polar orthorhombic (Pca21) HfO2 with Zr on 75% of the cation sites, with the dopants filling adjacent cation planes in turn, normal to the polar phase's b axis, stress-free, Zr24Hf8O64 cell, uniform polarization reversal with the polar and spacer layers swapping roles by PBEsol (remark: not checked against measurements; another path to the same state is lower) -> ferroelectric switching barrier 102.6 meV per formula unit
2H-MoSe₂ (P63/mmc) with a substitutional Re_Mo density of 3.2×10²⁰ cm⁻³ (2% of the Mo sublattice), bulk layered crystal, periodic array of neutral dopants, at the undoped r2SCAN+rVV10 lattice by r²SCAN on r²SCAN+rVV10 geometries (remark: the same calculation in HSE06 missed its lab check) -> [m_opt(SOC) − m_opt(no SOC)]/m_opt(no SOC) for the rigid-band pristine host with the same number of electrons 0.0 %
amorphous oxide with a metal composition of In:Ga:Zn = 1:1:4, O atom (neighbours Ga at 1.83 Å (which has 3 O), Zn at 1.99 Å (5 O), Zn at 2.07 Å (4 O), Zn at 2.14 Å (5 O); 2.78 Å from the defect) at interstitial H (charge -1; as H on metal; nearest metals Ga at 1.6 Å, Zn at 2.6 Å, Zn at 2.9 Å, Zn at 3.0 Å and Zn at 3.0 Å) by HSE06 ΔSCF on r²SCAN geometries (remark: not checked against measurements; a learned potential made the glass; usually not the lowest form at this charge; without the cell's charged background, about 0.2 eV higher per unit of positive charge) -> O 1s core-level shift (CLS) from the mean O binding energy in the pristine film -0.33 eV
CH₂C(CH)O adsorbed on the Ru(101̄1) surface by r²SCAN+rVV10//rev-vdW-DF2 (remark: the same calculation in rev-vdW-DF2 missed its lab check) -> ΔE_form with CH₄, H₂O and H₂ gases as the energy reference 2.55 eV
C interstitial at the (2 3̄ 5)/(1̄ 0 1̄) asymmetric GB (104°) of NiSi (MnP structure), site ranked 76 of 147 from the most stable by a learned potential, 0.79 solute atoms per nm² by r2SCAN (remark: not checked against measurements; may depend on the cell's size) -> E_seg (vs. most stable site in bulk NiSi, negative = bound) -0.17 eV
amorphous In-Ga-Zn oxide (In:Ga:Zn = 1:3:2), O atom (bonded to 1 In, 1 Ga and 1 Zn at 1.91 to 2.02 Å), defect-free, quenched sample 1 by r²SCAN with semicore states (remark: such values missed their lab check; a learned potential made the glass) -> ¹⁷O quadrupolar coupling constant C_Q 5.14 MHz
OH-terminated 4H-SiC(0001) (one OH per surface Si atom), reaction O-H* + SiMe3(NMe2) → O-SiMe3* + HNMe2 (SiMe3(NMe2) = (dimethylamino)trimethylsilane), 0.98 nm² cell, gas at 10 Pa by transition-state theory on HSE06-D3(BJ)//r²SCAN+rVV10 (remark: r2SCAN+rVV10 missed its lab check on sticking probabilities; a higher saddle may lie on the way; on the hexagonally stacked one of this polytype's two terraces) -> Arrhenius activation energy Ea with the adsorbed state as initial state, T = 250 °C 1.74 eV, log10 of the surface reaction rate constant relative to the adsorbed state, k in s⁻¹, T = 250 °C -8.1, log10 of the backward rate constant (s⁻¹) at 250 °C -8.9, log10 of the reaction probability per surface collision at 250 °C -20.9
amorphous oxide with a metal composition of In:Ga:Zn = 5:1:6, metal atom (of those within 4 Å) whose 1s level changes most at interstitial H (charge +1) by HSE06 ΔSCF on r²SCAN geometries (remark: not checked against measurements; a learned potential made the glass; without the cell's charged background, about 0.2 eV higher per unit of positive charge; some sites include a lasting rearrangement of the glass) -> In 3d XPS binding-energy shift from the element's average in the defect-free film (mean over 8 In-occupied sites) 0.46 eV, lowest shift in In 3d core-electron binding energy (ΔCEBE) among 8 indium sites, measured from the indium mean in the defect-free film 0.10 eV, ΔBE(In 3d) relative to the In mean in the defect-free film (max of 8 In sites) 1.00 eV, Zn 2p XPS binding-energy shift from the element's average in the defect-free film (mean over 8 Zn-occupied sites) 0.18 eV, lowest shift in Zn 2p core-electron binding energy (ΔCEBE) among 8 zinc sites, measured from the zinc mean in the defect-free film -0.58 eV, ΔBE(Zn 2p) relative to the Zn mean in the defect-free film (max of 8 Zn sites) 0.66 eV
attack by H₂O₂, with retention of its O–O bond, that ruptures the Ge–O bond of a Ge(OH)₂F-OGe(OH)₃ cluster representing GeO₂ in aqueous medium, 3 further explicit waters, etchant at 1 mol/L, associative path by LC-ωPBE-D3(BJ)/SMD//B3LYP-D4 (remark: this method missed its lab check) -> Gibbs free energy of the product complex relative to the separated reactants at 25 °C 33.0 kJ mol⁻¹
surface reaction SiCl₃OCH(CH₃)₂_ads → CH₃CH(CH₃)O_ads + SiCl₃_ads on C54 TiSi₂(111), Si termination by harmonic transition-state theory on optB88-vdW//rev-vdW-DF2 (remark: the same calculation in rev-vdW-DF2 missed its lab check on barriers; only an estimate, as no saddle converged) -> log10 k_fwd (s⁻¹) at 200 °C -1.6, log10 k_fwd (s⁻¹) at 300 °C 0.6, log10 k_fwd (s⁻¹) at 400 °C 2.2, log10 kb (s⁻¹ per site, unit coverages) at 300 °C -2.3, log10 of the probability of reaction per surface impingement from the gas at 300 °C -10.7
MoOF adsorbed on the Mo(321) surface by optB88-vdW//rev-vdW-DF2 (remark: the same calculation in rev-vdW-DF2 missed its lab check) -> adsorption energy ΔE_ads (exothermic negative) -6.33 eV, formation energy w.r.t. Mo(s) + HF(g) + H₂O(g) + H₂(g) -3.09 eV
amorphous oxide with a metal composition of In:Ga:Zn = 4:1:1, H atom (of a hydroxyl; nearest O at 0.984 and 1.81 Å; its O has In at 2.12 Å (which has 5 O), In at 2.21 Å (6 O), Zn at 2.36 Å (5 O)) at interstitial H (charge +1; as a hydroxyl; nearest metals Ga at 2.5 Å, In at 2.5 Å, In at 2.5 Å, Zn at 2.7 Å and In at 3.3 Å) by r2SCAN (remark: such values missed their lab check, which had only other elements; a learned potential made the glass) -> ²H C_Q 0.238 MHz, electric-field-gradient (EFG) asymmetry η 0.06
YOsB₂ (space group Pnma), r2SCAN structure, axes b < a < c by r2SCAN -> ballistic-limit conductance per cross-sectional area, current crossing the (111) plane 0.231 ×10¹⁵ S/m²
one adsorbed Ir atom at a B-type step (triangular microfacet) of Ir(111) with an alternating Ir–Al step edge by r²SCAN+rVV10 (remark: this method missed its lab check on metal adatoms; the adatom is metastable, as it's lower once it enters or rearranges the surface; the added element's arrangement is assumed) -> adsorption energy at the step foot, relative to the free atom (negative = bound) -6.474 eV
tetragonal (P42/nmc) HfO2 with Ca on 3.12% of the cation sites and compensating vacancies on 1.56% of the O sites, clamped to the polar phase's (001) plane at -1% biaxial strain, in its own lowest orientation, one quasi-random Hf31CaO63 cell by LDA (remark: the same calculation in r2SCAN+rVV10 missed its lab check; linear only in small fields; functionals disagree widely) -> mean static dielectric constant at fixed strain 50.3, static κ normal to the film at fixed strain, in-plane fourfold axis 70.3, minimum principal static dielectric constant (clamped, constant strain) 19.4, ε2^S (static, ε1^S ≤ ε2^S ≤ ε3^S, principal values) 59.8, highest principal static k value at fixed strain 71.7
amorphous InGaZnO₄ generated with a cooling rate of 270 K/ps, In atom (with a share of the trapped electrons; neighbours O at 2.08, 2.13 and 2.29 Å; nearest metal In at 3.08 Å; 1.74 Å from the defect) at an O vacancy (charge 0; the missing O was bonded to 2 In and 1 Ga; nearest metals In at 1.7 Å, In at 2.1 Å, Ga at 2.4 Å, Ga at 3.1 Å and Ga at 3.4 Å) by r2SCAN (remark: a learned potential made the glass; the structure isn't a minimum in HSE06) -> Δns in the atomic sphere relative to the same atom without the defect 0.17